| crystal | space group | system | theory | remark | result |
|---|---|---|---|---|---|
| SrCu2O2 | I41/amd | electrons | PBEsol on HSE06 bands + SOC | - | conductivity mass at 300 K (a) 0.29 m_e; conductivity mass at 300 K (c) 0.48 m_e |
| ordered Sc0.5Al0.5N | Pmc21, #26 | electrons in the conduction band | PBEsol on HSE06 bands | Along at least one direction, the mobility isn't converged; The power factor isn't converged with the carriers' mesh of wavevectors | conductivity mass at 300 K (a) 0.69 m_e; conductivity mass at 300 K (b) 0.91 m_e; conductivity mass at 300 K (c) 0.85 m_e |
| ordered Ga0.5Al0.5Sb | P-4m2, #115 | electrons in the conduction band | PBEsol on HSE06 bands + SOC | - | conductivity mass at 300 K (a) 0.15 m_e; conductivity mass at 300 K (c) 0.14 m_e |
| CaPdF4 | I4/mcm | electrons | PBEsol on HSE06 bands | The power factor isn't converged with the carriers' mesh of wavevectors; At their thermal speed the carriers would travel less than 0.5 nm between collisions, so transport in bands, which the calculation assumes, doesn't hold | conductivity mass at 300 K (a) 3.4 m_e; conductivity mass at 300 K (c) 1.1 m_e |
| orthorhombic Sb2Se3 | Pnma | electrons | PBEsol on HSE06 bands + SOC | Along at least one direction, the mobility isn't converged | conductivity mass at 300 K (a) 2.4 m_e; conductivity mass at 300 K (b) 0.16 m_e; conductivity mass at 300 K (c) 0.67 m_e |
| 1T-ZrS2 | P-3m1 | electrons | PBEsol on HSE06 bands | - | conductivity mass at 300 K (a) 0.54 m_e; conductivity mass at 300 K (c) 2.3 m_e |
| wurtzite MgTe | P63mc | holes | PBEsol on HSE06 bands + SOC | - | conductivity mass at 300 K (a) 1.2 m_e; conductivity mass at 300 K (c) 0.97 m_e |
| 2H-MoS2 | P63/mmc | holes | PBEsol on HSE06 bands | - | conductivity mass at 300 K (a) 0.67 m_e; conductivity mass at 300 K (c) 0.86 m_e |
| wurtzite CdTe | P63mc | holes | PBEsol on HSE06 bands + SOC | - | conductivity mass at 300 K (a) 0.57 m_e; conductivity mass at 300 K (c) 0.92 m_e |
| ordered In0.5Ga0.5N | Pmc21, #26 | p-type conduction | PBEsol on HSE06 bands + SOC | - | conductivity mass at 300 K (a) 0.49 m_e; conductivity mass at 300 K (b) 2.0 m_e; conductivity mass at 300 K (c) 2.1 m_e |
| InSiTe3 | P-31m | holes | PBEsol on HSE06 bands + SOC | - | conductivity mass at 300 K (a) 0.22 m_e; conductivity mass at 300 K (c) 1.3 m_e |
| MgMoN2 | P63/mmc | holes | PBEsol on HSE06 bands | - | conductivity mass at 300 K (a) 0.34 m_e; conductivity mass at 300 K (c) 1.0 m_e |
| chalcopyrite CuAlS2 | I-42d, #122 | electrons in the conduction band | PBEsol on HSE06 bands | - | conductivity mass at 300 K (a) 0.33 m_e; conductivity mass at 300 K (c) 0.50 m_e |
| alpha-GeS | - | p-type conduction | PBEsol on HSE06 bands | - | conductivity mass at 300 K (a) 0.58 m_e; conductivity mass at 300 K (b) 1.7 m_e; conductivity mass at 300 K (c) 1.3 m_e |
| ordered Sn0.75Ge0.25O2 | Immm, #71 | electrons in the conduction band | PBEsol on HSE06 bands | - | conductivity mass at 300 K (a) 0.21 m_e; conductivity mass at 300 K (b) 0.25 m_e; conductivity mass at 300 K (c) 0.27 m_e |
| YVO4 | I41/amd | electrons | PBEsol on HSE06 bands | - | conductivity mass at 300 K (a) 1.3 m_e; conductivity mass at 300 K (c) 0.93 m_e |
| Ta3N5 | Cmcm, #63 | electrons in the conduction band | PBEsol on HSE06 bands | Along at least one direction, the mobility isn't converged; The power factor isn't converged with the carriers' mesh of wavevectors | conductivity mass at 300 K (a) 0.21 m_e; conductivity mass at 300 K (b) 3.8 m_e; conductivity mass at 300 K (c) 0.84 m_e |
| CdAs2 | I4122, #98 | p-type conduction | PBEsol on HSE06 bands + SOC | Along at least one direction, the mobility isn't converged; The power factor isn't converged with the carriers' mesh of wavevectors | conductivity mass at 300 K (a) 0.72 m_e; conductivity mass at 300 K (c) 0.39 m_e |
| 2H-WTe2 | - | p-type conduction | PBEsol on HSE06 bands + SOC | - | conductivity mass at 300 K (a) 0.32 m_e; conductivity mass at 300 K (c) 3.1 m_e |
| Mg2PN3 | Cmc21 | electrons | PBEsol on HSE06 bands | - | conductivity mass at 300 K (a) 0.40 m_e; conductivity mass at 300 K (b) 0.38 m_e; conductivity mass at 300 K (c) 0.45 m_e |
| CuAu-type In0.5Ga0.5P | - | p-type conduction | PBEsol on HSE06 bands + SOC | - | conductivity mass at 300 K (a) 0.43 m_e; conductivity mass at 300 K (c) 0.54 m_e |
| InAl2N3 | Cmc21 | holes | PBEsol on HSE06 bands + SOC | Along at least one direction, the mobility isn't converged | conductivity mass at 300 K (a) 3.1 m_e; conductivity mass at 300 K (b) 3.0 m_e; conductivity mass at 300 K (c) 1.2 m_e |
| MgGeAs2 | I-42d, #122 | electrons in the conduction band | PBEsol on HSE06 bands | - | conductivity mass at 300 K (a) 0.12 m_e; conductivity mass at 300 K (c) 0.11 m_e |
| CdI2-type ZrSe2 | - | p-type conduction | PBEsol on HSE06 bands + SOC | - | conductivity mass at 300 K (a) 0.59 m_e; conductivity mass at 300 K (c) 0.32 m_e |